Computed values

Compound & Space group & Case & Functional & Result \\
\hline
In2SeS & P-6m2 & - & DFT-HSE06 & calculated largest eigenvalue gap in the neighborhood of the Fermi level 1.321 eV; calculated E_gap (HOMO-LUMO) 1.321 eV \\
ordered Sn1.5Si1.5N4 & Pm & B incorporated on the Si sublattice (B_Si) (site 1 of 3), 1 in 6 & HSEsol & calculated largest eigenvalue gap in the neighborhood of the Fermi level 1.916 eV; calculated E_gap (HOMO-LUMO) 0.076 eV; net spin magnetisation per cell 0.998 Bohr magnetons; maximum local spin moment 0.423 Bohr magnetons \\